First-principles data

## 1T-HfSe2 (P-3m1)
rev-vdW-DF2 results
remark: doubtful: two programs disagree under rev-vdW-DF2
lattice thermal conductivity along the c axis at 300 K: 2.254 W/(m K)

## Hf3Rh6Zn2Ga (No. 71), at a pressure of 5 GPa
DFT-PBEsol results
lowest optical phonon at the zone centre (negative if imaginary): 86.26 cm⁻¹

## Ti5WSb2 (No. 115)
rev-vdW-DF2 results
volume: 17.4 Å³ per atom

## B5N2PAs2 (No. 8)
DFT-PBEsol results
formation energy: -0.11 eV per atom

## 1T-titanium disulphide, [11-20], [1-100] shear strain component = +1.12%
DFT (LDA) results
calculated band gap: 0.00 eV
experiment: unstrained TiS2 (1T, P-3m1): band gap 0.17 eV

## Ag2Zn (No. 69)
DFT-PBEsol results
lowest optical phonon at the zone centre (negative if imaginary): 104.0 cm⁻¹

## IrRhPt10 (No. 139), at a pressure of 4.5 GPa
SevenNet-0 (machine-learned potential) results
lowest optical phonon at the zone centre (negative if imaginary): 44.26 cm⁻¹

## Li4RaSb2 (R-3m), +1% biaxial strain in the (0001) plane
DFT-HSE06 results
lattice constant a: 4.837 Å
lattice constant c: 26.83 Å
density: 4.557 g/cm³
mean distance to the nearest neighbour: 2.937 Å
shortest distance from Sb to its first shell of neighbours: 2.811 Å
longest distance from Sb to its first shell of neighbours: 3.058 Å

## Y2HfC3 (No. 139)
MACE-MPA-0 (machine-learned potential) results
volume: 15.1 Å³ per atom

## Mg6S5 (No. 12)
PET-MAD-S 1.6+D3(BJ) (machine-learned potential) results
volume: 18.2 Å³ per atom

## BaIrNiAg (R3m)
r2SCAN+rVV10 results
density of states within about 0.2 eV of the Fermi level: 0.623 states/eV per atom
mean Fermi velocity: 2.591 10⁵ m/s

## CrB-type YSi (Cmcm)
DFT-HSE06 results
lowest optical phonon at the zone centre (negative if imaginary): 154.7 cm⁻¹

## CsMgAgS2 (Cmme), -1.5% biaxial strain in the (010) plane
DFT-r2SCAN results
volume: 27.1 Å³ per atom

## HfTe4 (No. 124)
DFT-HSE06 results
calculated band gap: 0.00 eV

## Y2NiZn (No. 38)
DFT-PBEsol results
volume: 20.9 Å³ per atom

## Hg2Cd2Se3Te (No. 115)
DFT (LDA) results
volume: 29.1 Å³ per atom